optB88-vdW on rev-vdW-DF2 geometries gives an ordered monolayer of the amine C8H19N (R-NH2 → RNH2*, R = octyl) on unmodified TiC (100) surface (2-molecule cell, 4.29 molecules/nm²) (remark: not checked against measurements) a reaction energy per molecule (from the uncoated surface and the gas, negative if favourable) of -1.73 eV.